First-principles data

Si4 Zr5 [R3̄m], (0001) plane strained biaxially by +1.5% / r2SCAN / calculated band gap: 0.0 eV